DFT results

PBEsol predicts that a slab model of the (010) surface of Cr2B (~7 Å thick, outermost Cr replaced by Mn) (remark: doubtful) has a net moment of 0.12 μB per atom. PBEsol gives the (110) face of Al4Mn (space group I4/m) (t_film = 8.8 Å) a net moment of 0.41 μB per atom. r2SCAN predicts that Mo2VCsO8 (space group P-3m1) has a net moment of 0.17 μB per atom. MS1 gives Al6GaInFe8 (space group Fmmm) (remark: doubtful: the cells may be in different spin or electronic states, so their differences needn't come from the stated change) a net moment of 0.35 μB per atom. r2SCAN gives the (100) face of Ni8P (space group I4/mmm) (t_film = 10.9 Å) a net moment of 0.52 μB per atom. r2SCAN+D3(BJ) predicts that VNbSe4 (space group C2/m) has a net moment of 0.33 μB per atom. r2SCAN-L gives ZnCo4 (space group I4/m) a net moment of 1.28 μB per atom. PBEsol predicts that the (100) surface of Fe4ZnGa (space group C2/m) (3.5 Å film) has a net moment of 1.72 μB per atom.